With DFT-PBE, we obtain for Cd3HgZnSe5 (Cm) a hole mass (harmonic mean over directions) of 0.109 m_e.
With r2SCAN+SOC, we obtain for MoZrN2 (P-6m2) a formation energy of -1.00 eV/atom.
With rigid-ion Morse (force field), we obtain for SnSiO4 (Pmma) (at 1.5 GPa) a volume of 22.1 Å³/atom.
With DFT-PBE, we obtain for Ga3Al2Sb5 (R3m) a volume of 30.1 Å³/atom.